Simulation summary

MACE-MPA-0 (machine-learned potential) run on Br3Cl3K2Os in Fmm2 finished: lowest optical phonon at the zone centre (negative if imaginary) = -28.22 cm⁻¹
optB86b-vdW run on BiSbTe4 in Pmn21 (remark: doubtful: it includes the strain energy of another functional's geometry) finished: energy of formation = -0.04 eV/atom
DFT (PBE) run on AlInSb2 in Cm, -0.5% biaxial strain in the (100) plane finished: lattice constant a = 6.442 Å, lattice constant b = 5.717 Å, lattice constant c = 6.374 Å, density = 6.189 g/cm³, mean distance to the nearest neighbour = 2.853 Å, shortest distance from In to its first shell of neighbours = 2.961 Å
rev-vdW-DF2 run on AsW in P63mc finished: energy of formation = 0.52 eV/atom
rVV10 run on PdSi6Sr2Zn in Cm, at 5 GPa finished: calculated band gap = 0.00 eV
DFT (r2SCAN) run on Cr3Mo3Si2 in R32, -3% uniaxial strain along [0001] finished: density of states within about 0.2 eV of the Fermi level = 0.586 states/eV per atom, energy relative to the unstrained cell = 13.43 meV/atom, uniaxial stress, positive in tension = -11.02 GPa
PBEsol0 run on Rb2MoO4 (rubidium molybdate) in C2/m, +2.25% uniaxial strain along [100] finished: calculated band gap = 6.66 eV
DFT (PBEsol) run on Mg3O8Zn5 in P3m1, -1% biaxial strain in the (11-20) plane finished: mean electron mass = 0.24 m_e